Calculated properties

gaseous GaMe2Cl, name: chlorodimethylgallium / ωB97X-D3(BJ) / Hirshfeld charge on the Ga atom 0.53 e / Hirshfeld charge on each methyl ligand -0.13 e / Hirshfeld charge on the Cl atom -0.27 e
slab of AlN(0001) passivated with NH<sub>2</sub> on ¾ of its uppermost Al atoms and NH<sub>3</sub> on the remaining ¼, at an added HF coverage of 6.0 per nm², removal of one surface atom as NH3(g), periodic surface cell, 1.00 nm² in area / HSE06//r2SCAN+rVV10 (remark: not checked against measurements; an upper bound; the polar slab has an unscreened field) / removal energy (at the easiest site found, with any ligands taken from the surface) 0.36 eV
F in bcc Mo (lattice diffusion) / RPBE (remark: the same calculation in r2SCAN missed its lab check) / activation energy including any defect formation 0.71 eV
diamond cubic Si, V<sub>Si</sub>–Al<sub>Si</sub> center, charge 0, spin 1/2, about C2h symmetry, nucleus: Al with 6 Si at 2.75 to 2.80 Å, part of the defect, 2.75 Å from the atom with the most spin / PBEsol on HSE06 geometries (remark: sensitive to the k-mesh; the isotropic part lacks core polarization) / isotropic ²⁷Al hyperfine coupling a -27.0 MHz / axial ²⁷Al hyperfine coupling b (A∥ = a + 2b) -0.20 MHz
clean anatase-TiO<sub>2</sub>(101) slab, surface O atom (bonded to H and 2 Ti; level with the adsorbate-free surface's top heavy atom) beside reacted hexafluoroacetylacetone (enol) (split into C5HF6O2 (on Ti) and H (on O)), 0.86 nm⁻² coverage / r2SCAN+rVV10 (remark: other products may be lower) / bond length O-H 0.97 Å / shortest bond length O-Ti 1.97 Å / longest bond length O-Ti 2.09 Å
amorphous HfO2 with 6.7 OH per nm², reaction MoCl5 → MoCl4* + Cl* at a full inhibitor layer of (dimethylamino)trimethylsilane (bound by SiMe3(NMe2) + H* → SiC3H9* + C2H7N; 2.5 per nm²), less one molecule per cell,, 1.19 nm² cell, gas at 10 Pa / transition-state theory on HSE06-D3(BJ)//r2SCAN+rVV10 (remark: not checked against measurements; its electronic state is in doubt; one patch of a glass that a learned potential made; with estimated vibrations) / log10 of the rate constant of the reaction from the adsorbed state in s⁻¹ (400 °C) -2.6
clean α-Al<sub>2</sub>O<sub>3</sub>(0001), surface O atom (bonded to 2 Al, and to Ta of the adsorbate; 0.3 Å above the adsorbate-free surface's top heavy atom) beside reacted Ta(NMe2)5 (split into C8H24N4Ta (on Al and O) and C2H6N (on Al)), 0.73 nm⁻² coverage / r2SCAN ΔSCF on r2SCAN+rVV10 geometries (remark: its lab check passed, but had no case like this; other products may be lower) / core-level O 1s binding energy (from the vacuum level of the adsorbate-free surface, calibrated to one measured line) 535.82 eV / core-level O 1s binding-energy shift (relative to the substrate's own line) 0.49 eV / initial-state part of the O 1s shift (relative to the substrate's own line) 0.93 eV / final-state (screening) part of the O 1s shift (relative to the substrate's own line) -0.44 eV
gaseous ZnCl(NHMe2), name: chloro(dimethylamine)zinc / ωB97M-V//ωB97X-D3(BJ) (remark: not checked against measurements) / adiabatic electron affinity (the anion is in loosely held pieces) 1.75 eV
Ir2 cluster adsorbed on clean alpha-MoO<sub>3</sub>(010), most favorable stacked or standing-up configuration / r2SCAN+rVV10 (remark: an atom lies within the surface) / shortest Ir-Ir distance within the cluster 2.31 Å / shortest distance to a surface O atom 1.85 Å / net Bader charge on the cluster 1.38 e / net Hirshfeld spin moment on the cluster 0.0 μB / adhesion energy against the free cluster frozen in this shape (positive if bound) 3.40 eV
gaseous RhOCl, name: chlorooxorhodium / B2GP-PLYP-D3(BJ)//ωB97X-D3(BJ) (remark: the singlet is spin-contaminated, so the true gap is probably about twice this) / electronic energy of the singlet relative to the triplet 0.42 eV
low-density a-InGaZnO<sub>4</sub> (ρ = 5.53 g/cm³), O atom (bonded to 1 In, 1 Ga and 1 Zn; 3.34 Å from the defect) at interstitial H (charge -1; as H on metal; nearest metals In at 1.8 Å, In at 2.1 Å, Zn at 2.9 Å, In at 3.4 Å and In at 3.5 Å) / DFT (r2SCAN) (remark: such values missed their lab check; a learned potential made the glass; usually not the lowest form at this charge) / quadrupole coupling C_Q of ¹⁷O 5.24 MHz / field-gradient asymmetry η 0.46
amorphous 1:3:2 indium-gallium-zinc oxide, Zn atom (bonded to 4 O; to 5 O without the defect; 2.67 Å from the defect) at an O vacancy holding two H (charge 0; as two H on metals; the missing O was bonded to 2 In, 1 Ga and 1 Zn; nearest metals In at 1.6 Å, Ga at 1.8 Å, Zn at 2.7 Å, In at 3.3 Å and Ga at 3.8 Å) / HSE06 on r2SCAN geometries (remark: such values missed their lab check; a learned potential made the glass; the structure isn't a minimum in HSE06; includes a lasting rearrangement of the glass) / quadrupole coupling C_Q of ⁶⁷Zn 29.4 MHz